Simulation summary

According to optB88-vdW//rev-vdW-DF2, an adlayer of CHC on Mo/N-terminated β-Mo2N(001) (1.08 nm² cell) (remark: not checked against measurements; the surface itself rearranges; the program warned about an electronic state) has a mean formation energy per adsorbate (11.1 per nm², against CH4(g) and H2(g)) of 3.31 eV and a mean formation energy per adsorbate (12.0 per nm², against CH4(g) and H2(g)) of 3.41 eV. According to optB88-vdW//rev-vdW-DF2, PtSi(011) (axes b < a < c), Si-terminated, with an atomic O adlayer (1.58 nm² cell) (remark: not checked against measurements; the surface itself rearranges; lies above a mixture of thinner and denser layers in rev-vdW-DF2) has a mean formation energy per adsorbate (2.5 per nm², against O2(g)) of -2.80 eV. According to rev-vdW-DF2, an adlayer of NH on Co/Si-terminated CoSi(100) (1.17 nm² cell) (remark: not checked against measurements) has a mean formation energy per adsorbate (0.9 per nm², against NH3(g) and H2(g)) of -0.11 eV, a mean formation energy per adsorbate (3.4 per nm², against NH3(g) and H2(g)) of -0.02 eV, a mean formation energy per adsorbate (5.1 per nm², against NH3(g) and H2(g)) of 0.02 eV, a mean formation energy per adsorbate (6.8 per nm², against NH3(g) and H2(g)) of 0.06 eV and a mean formation energy per adsorbate (10.2 per nm², against NH3(g) and H2(g)) of 0.18 eV. According to optB88-vdW//rev-vdW-DF2, an adlayer of iPr-amd on Al-terminated θ-CuAl2(001) (1.83 nm² cell, iPr-amd: N,N'-diisopropylacetamidinate) (remark: not checked against measurements; the surface itself rearranges; at best metastable in rev-vdW-DF2; may be far too high, as forms that rebuild the surface were set aside) has a mean formation energy per adsorbate (2.7 per nm², against CH4(g), NH3(g) and H2(g)) of 6.38 eV. At the optB88-vdW//rev-vdW-DF2 level, an adlayer of atomic N on N-terminated ε-TaN(10-11) (1.12 nm² cell) (remark: not checked against measurements; the surface itself rearranges; at best metastable in rev-vdW-DF2; a forced packing, past saturation; may be far too high, as forms that rebuild the surface were set aside) shows a mean formation energy per adsorbate (12.5 per nm², against N2(g)) of 0.97 eV. At the rev-vdW-DF2 level, Pt(111) slab with a NH adsorbate layer (1.29 nm² cell) (remark: the surface itself rearranges; may be far too high, as forms that rebuild the surface were set aside) shows a mean formation energy per adsorbate (13.2 per nm², against NH3(g) and H2(g)) of 1.56 eV. According to RPBE//rev-vdW-DF2, C overlayer of adatoms on Si-terminated NiSi2(111) (1.15 nm² cell) (remark: not checked against measurements; the surface itself rearranges; may be far too high, as forms that rebuild the surface were set aside) has a mean formation energy per adsorbate (7.8 per nm², against CH4(g) and H2(g)) of 2.77 eV. At the rev-vdW-DF2 level, atomic Ti overlayer on Si-terminated TiSi2(111), Strukturbericht type C54 (1.36 nm² cell) (remark: not checked against measurements; the surface itself rearranges; at best metastable in rev-vdW-DF2; the program warned about an electronic state; may be far too high, as forms that rebuild the surface were set aside) shows a mean formation energy per adsorbate (7.3 per nm², against Ti(s)) of -0.15 eV and a mean formation energy per adsorbate (22.0 per nm², against Ti(s)) of 0.19 eV.